First-principles data

a collision-limit estimate on r²SCAN-D4//PBE0-D3(BJ) gives the gas-phase reaction InMe2Br → InMeBr + Me (remark: not checked against measurements) a log10 of an upper bound on the high-pressure rate constant in s⁻¹ (200 °C) of -7.3, a log10 of an upper bound on the high-pressure rate constant in s⁻¹ (300 °C) of -2.8 and a log10 of an upper bound on the high-pressure rate constant in s⁻¹ (400 °C) of 0.3.

r2SCAN predicts that Cl substituting for Cu at the (112)[1-10] symmetric tilt grain boundary in θ-CuAl2 (1.21 solute atoms per nm²) (remark: not checked against measurements; may include another fault beside the boundary; a lower structure may exist) has a segregation energy from the same sort of site in bulk CuAl2 (negative if bound) (most stable site) of -1.95 eV.

r²SCAN+rVV10 gives the reaction OH* + PhCOOH → C7H5O2* + H2O (PhCOOH = benzoic acid) on methylated amorphous SiO2 (a model of SiOCH), with 2.8 Si-CH3 and 1.4 OH per nm² (1.45 nm² cell) (remark: one patch of a glass that a learned potential made; the slab may have a lower form) a H-O distance at the transition state (a bond that the reaction forms) of 0.98 Å, a Si-O distance at the transition state (a bond that the reaction forms) of 1.68 Å, a O-H distance at the transition state (a bond that the reaction breaks) of 1.79 Å, a Si-O distance at the transition state (a bond that the reaction breaks) of 2.38 Å, a lower bound on the transition state's imaginary frequency of 135 cm-1 and a zero-point correction to the transition-state energy (relative to the separated reactants) of 0.02 eV.

PBE0-D3(BJ) on r²SCAN+rVV10 geometries predicts that the reaction B-N + H2 → B-H + H-N of one molecule with one B-N bond in amorphous BN with sp² bonding (mean over 3 typical bonds) (remark: barely checked against measurements; the glass is a bond-switching model; probably about 0.2 eV too low, to judge by coupled cluster on molecules; at some sites the attacked bond doesn't fully break) has a transition-state energy (relative to the free gas and the empty glass) of 1.82 eV and an activation barrier (from the molecule's lowest state beside the bond) of 1.52 eV.

r²SCAN with a full core hole predicts that an O atom (neighbours Ga at 1.90 Å (which has 4 O), In at 2.24 Å (5 O), In at 2.25 Å (6 O), In at 2.37 Å (5 O)) in a-InGaZnO4 (defect-free, quenched sample 3, 1 eV broadening, energy scale calibrated to ZnO's measured peak) (remark: such values missed their lab check; a learned potential made the glass) has an onset of the O K-edge absorption (where the cross-section reaches 0.25 Mb) of 531.92 eV, a centroid of the O K-edge absorption (over 528 to 548 eV) of 538.12 eV, a peak energy of the O K-edge absorption (1st of 3 peaks) of 533.5 eV, a peak energy of the O K-edge absorption (2nd of 3 peaks) of 537.3 eV and a peak energy of the O K-edge absorption (3rd of 3 peaks) of 546.0 eV.

DD-PBE0 on HSE06 geometries gives interstitial Rh in Si (charge 0, spin 1/2, about C2v symmetry, nucleus: Si with 4 Si at 2.35 to 2.36 Å, 4.53 Å from the atom with the most spin, mean of 4 alike) (remark: sensitive to the k-mesh; the isotropic part lacks core polarization) an isotropic ²⁹Si hyperfine coupling a of -13.5 MHz and an axial ²⁹Si hyperfine coupling b (A∥ = a + 2b) of -2.23 MHz.

PBE0-D3(BJ)//ωB97X-D3(BJ) gives the electron-induced dipolar dissociation of gaseous Ta(SiH3)F4 into F⁻ and Ta(SiH3)F3⁺ (remark: not checked against measurements) a thermochemical threshold energy at 0 K of 9.86 eV.

HSE06 predicts that Ge on La's site in hexagonal La2O3 (space group P-3m1) (in its lowest form at each charge) (remark: not checked against measurements) has a lowest principal value of the elastic dipole (positive if it expands the crystal) (charge +1, Fermi level at the valence band top) of -7.0 eV, a middle principal value of the elastic dipole (positive if it expands the crystal) (charge +1, Fermi level at the valence band top) of -7.0 eV and a highest principal value of the elastic dipole (positive if it expands the crystal) (charge +1, Fermi level at the valence band top) of 5.3 eV.

r²SCAN + harmonic transition-state theory predicts that a Si dangling bond (backed by three C) near the interface of SiO2 on the polar faces of 4H-SiC (model 3) (0.6 Å into the 4H-SiC from interface 1, the Si face, (0001), of 4H-SiC against SiO2, total charge +1, reaction: Si-H → bare Si + H in a nearby bond) (remark: one path at one site in one model; the bonds that change differ from those named; only H's modes are counted; no tunnelling; the same calculation in HSE06 missed its lab check) has a kinetic isotope effect on the reverse rate, hydrogen over deuterium (at 125 °C) of 3.3 and a kinetic isotope effect on the reverse rate, hydrogen over deuterium (at 400 °C) of 2.1.

r²SCAN with HSE06 band edges predicts that Si-site vanadium in alpha-Si3N4 (on the 6c site with 4 N neighbours at a mean 1.74 Å) (remark: such peaks were too low in GaN; this method missed its lab check on levels) has an emission peak if radiative (hole capture at charge -1) of 2.35 eV.

HSE06 predicts that interstitial Mo in monoclinic HfO2 (charge +1, spin 1/2, about C1 symmetry, nucleus: Hf with 7 O at 2.10 to 2.26 Å, 2.85 Å from the atom with the most spin) has a net spin on the atom (in its Voronoi cell) of 0.006 electrons and a net d spin on the atom (in its PAW sphere) of 0.006 electrons.

scalar-relativistic MP2 gives a two-atom system of uncharged N and Nb in free space (lowest electronic state found, classical scattering by the repulsive part of the potential, by centre-of-mass energy) (remark: not checked against measurements; less sure, as one determinant describes the pair poorly) a momentum-transfer cross section (at 100 eV) of 2.45 Å², a momentum-transfer cross section (at 300 eV) of 1.52 Å² and a momentum-transfer cross section (at 1000 eV) of 0.736 Å².

ωB97M-V//PBE0-D3(BJ) predicts that the gas-phase reaction SbH2F → SbH + HF (remark: not checked against measurements; the products need a change of spin) has an activation enthalpy at 298 K (one step) of 223.3 kJ/mol, a Gibbs energy of activation at 298 K and 1 bar (one step) of 221 kJ/mol, a Gibbs energy of activation at 500 K and 1 bar (one step) of 219 kJ/mol and a Gibbs energy of activation at 700 K and 1 bar (one step) of 218 kJ/mol.

ωB97X-D3(BJ) predicts that the product-side complex on the gas-phase ligand-exchange pathway from TiF4 + Al(CH3)3 to Ti(CH3)F3 + Al(CH3)2F (singlet) has a Ti-F distance (bond that the reaction breaks) of 2.03 Å, a Ti-F Mayer bond order (bond that the reaction breaks) of 0.39, a Al-C distance (bond that the reaction breaks) of 3.97 Å, a Al-C Mayer bond order (bond that the reaction breaks) of 0.00, a Ti-C distance (bond that the reaction forms) of 2.02 Å and a Ti-C Mayer bond order (bond that the reaction forms) of 1.21.

rev-vdW-DF2 predicts that Co(CO)4* on Co/Si-terminated CoSi2(110) (remark: a pose with a barely broken bond is lower; some starts fell apart, so it may be short-lived) has a shortest bond from adsorbate Co to surface Si of 2.42 Å, a shortest bond from adsorbate C to surface Co of 2.04 Å, a shortest bond from adsorbate C to surface Si of 2.13 Å, a shortest bond from adsorbate O to surface Co of 2.12 Å, a longest Co-C bond length within the adsorbate of 1.88 Å and a longest C-O bond length within the adsorbate of 1.21 Å.

harmonic transition-state theory on optB88-vdW//rev-vdW-DF2 gives the bond scission of adsorbed CHOH that gives COH* and H* on rhodium (111) (remark: the same calculation in rev-vdW-DF2 missed its lab check on barriers) a log10 of the forward rate constant in s⁻¹ (200 °C) of 12.2, a log10 of the forward rate constant in s⁻¹ (300 °C) of 12.3, a log10 of the forward rate constant in s⁻¹ (400 °C) of 12.3 and a log10 of the backward rate constant in s⁻¹ (300 °C, per site at unit coverages) of 4.3.

r²SCAN+rVV10//rev-vdW-DF2 gives the reaction Sc(cyclo[C(CH2)CHCHCHCH])* → Sc* + cyclo[C(CH2)CHCHCHCH]* on Al/Sc-terminated Al3Sc(111) precovered with 12.1 N per nm² (1.16 nm² cell) (remark: this method puts whole depositions too far uphill; the surface itself rearranges; the layer rearranges into a lower form than its reference; the layer rearranges into a higher form than its reference, and a lower one may exist; the layer has a lower arrangement that the search missed; may include a further rebuilding of the surface) a reaction energy (each species adsorbed separately) of -0.36 eV.

LAK + Landauer transport predicts that the fcc Cu(111) / D023 Al3Zr(114) junction (listed from the bottom up, matched at 22:2 surface cells, strained by up to 2.1%, each crystal's close-packed rows turned from the last one's by 7°) (remark: the same calculation in r2SCAN missed its lab check on sharp joins of pure metals; an idealized interface) has a specific resistance of 1.74 fΩ m², a mean electron reflection probability (incident from the lower Cu) of 74.6 %, a mean electron reflection probability (incident from the upper Al3Zr) of 24.1 % and a Landauer conductance per area of 0.2841 ×10¹⁵ S/m².

DD-PBE0 predicts that N on O's site in amorphous In-Ga-Zn oxide (In:Ga:Zn = 1:1:2) (at an O site originally bonded to Zn at 1.94 Å, Zn at 2.00 Å, In at 2.12 Å, Ga at 2.14 Å) (remark: a learned potential made the glass; not checked against measurements, and a related check on crystals missed; a single hole may be bound too weakly; one site in one model) has an effective correlation energy U of 0.02 eV.

r²SCAN+rVV10 predicts that AlN(10-10) (initially clean) + 3.2 HF(ads) per nm² (0.93 nm² cell) has a mean Bader charge (added F bonded to 1 Al) of -0.89 e and a mean F-Al bond length (added F bonded to 1 Al) of 1.669 Å.

HSE06 on r²SCAN geometries predicts that an O atom (bonded to 4 In and 1 Zn at 1.97 to 2.55 Å) in amorphous In-Ga-Zn-O (In:Ga:Zn = 5:1:6) (defect-free, quenched sample 1) (remark: such values missed their lab check; a learned potential made the glass) has a quadrupole coupling C_Q of ¹⁷O of -1.86 MHz.

PBEsol gives strontium-doped HfO2 in the polar Pca2_1 phase, Sr on 3.12% of cation sites with compensating V_O on 1.56% of O sites ((001) film at +3% biaxial strain, one quasi-random Hf31SrO63 cell) (remark: not checked against measurements) a theoretical band gap (counting any defect levels) of 3.6 eV.

scalar-relativistic r²SCAN gives a two-atom system of uncharged Al and Sn in free space (lowest electronic state found, classical scattering by the repulsive part of the potential, Sn striking Al at rest, by laboratory energy) (remark: not checked against measurements) a nuclear stopping cross section (at 540 eV) of 624 eV Å², a nuclear stopping cross section (at 1620 eV) of 1130 eV Å² and a nuclear stopping cross section (at 5400 eV) of 1920 eV Å².

PBE0-D3(BJ)//ωB97X-D3(BJ) gives the gas-phase dissociative electron attachment e⁻ + PMe2(iPr) → PMe2⁻ + iPr (remark: not checked against measurements) a thermochemical threshold energy at 0 K of 2.27 eV.

rev-vdW-DF2 gives W(OH)F4/t-WSi2(112) (Si-terminated) (remark: some starts fell apart, so it may be short-lived) a shortest bond from adsorbate W to surface Si of 2.54 Å, a shortest bond from adsorbate W to surface W of 2.87 Å, a shortest bond from adsorbate F to surface Si of 1.81 Å, a shortest bond from adsorbate O to surface Si of 1.75 Å, a longest W-F bond length within the adsorbate of 2.16 Å and a W-O bond length within the adsorbate of 2.20 Å.

HSE06 (relaxed in HSE06) gives hydrogen interstitial (H_i) in a-In-Ga-Zn-O with In:Ga:Zn = 2:1:1 (remark: a learned potential made the glass; not checked against measurements; the RPA puts such levels lower in energy; some of its traps are shallow in r2SCAN, and may ionise in a larger cell) a standard deviation over samples of the transition level (+1/-1, between each charge's most stable site) of 0.19 eV.

HSE06 on r²SCAN+rVV10 geometries gives ZrO2 in the tetragonal P42/nmc phase with 3.12% aluminum and 3.12% tantalum substitution on the cation sublattice (stress-free, one quasi-random Zr30AlTaO64 cell) (remark: not checked against measurements) a highest filled level relative to the polar Pca21 phase's (aligned at the anions) of -0.18 eV and a lowest empty level relative to the polar Pca21 phase's (aligned at the anions) of 0.12 eV.

r2SCAN gives a Zn atom (bonded to 4 O; 3.52 Å from the defect) at interstitial H (charge -1; as H on metal; nearest metals Ga at 1.7 Å, In at 1.9 Å, In at 3.0 Å, Ga at 3.0 Å and In at 3.2 Å) in amorphous In-Ga-Zn-O (In:Ga:Zn = 2:1:2) (remark: such values missed their lab check; a learned potential made the glass; usually not the lowest form at this charge) a quadrupole coupling C_Q of ⁶⁷Zn of 17.9 MHz and a field-gradient asymmetry η of 0.71.

LDA predicts that a perovskite cell of 4 SrTiO3 units with co-substitution of 1 Ti by Zn and 2 Sr by La (lowest arrangement found, stress-free, space group P1, pseudocubic axes a ≤ b ≤ c) (remark: the same calculation in r2SCAN+rVV10 missed its lab check; the cell is polar, so this may be a frozen ferroelectric's response; omits the quantum motion that keeps real SrTiO3 non-polar) has a soft-mode frequency along a of 107 cm-1, a soft-mode frequency along b of 143 cm-1, a soft-mode frequency along c of 146 cm-1, a soft-mode share of the ionic permittivity along a of 0.38, a soft-mode share of the ionic permittivity along b of 0.25 and a soft-mode share of the ionic permittivity along c of 0.35.

HSE06 on r²SCAN geometries predicts that an In atom (bonded to 5 O; 3.86 Å from the defect) at an O vacancy (charge 0; the missing O was bonded to 2 In and 2 Zn; nearest metals In at 1.8 Å, Zn at 2.0 Å, Zn at 2.1 Å, In at 2.4 Å and Zn at 3.2 Å) in amorphous In-Ga-Zn-O (In:Ga:Zn = 3:1:1) (remark: such values missed their lab check, which had only other elements; a learned potential made the glass; the sign means little, as η is near 1) has a quadrupole coupling C_Q of ¹¹⁵In of -222 MHz.

transition-state theory on r²SCAN+rVV10 gives HfCl4 adsorbed on a full inhibitor layer of (dimethylamino)trimethylsilane (bound by SiMe3(NMe2) → SiC5H14N* + ½ H2; 1.8 per nm²), less one molecule per cell, on clean Pt(111) (1.67 nm² cell) (remark: not checked against measurements; with estimated vibrations) a Arrhenius activation energy of molecular desorption (250 °C) of 2.52 eV, a log10 of the prefactor of molecular desorption in s⁻¹ (250 °C) of 17.2, a log10 of the rate constant of molecular desorption in s⁻¹ (150 °C) of -12.8, a log10 of the rate constant of molecular desorption in s⁻¹ (250 °C) of -7.1 and a log10 of the rate constant of molecular desorption in s⁻¹ (350 °C) of -3.2.

a collision-limit estimate on PBE0-D3(BJ) with Lindemann falloff predicts that the gas-phase reaction Pt(CH3)2(cod) → Pt(CH3)2 + cod (cod: 1,5-cyclooctadiene) (remark: not checked against measurements) has a log10 of an upper bound on the rate constant in s⁻¹ (300 °C, in 100 Pa of N2) of -1.1.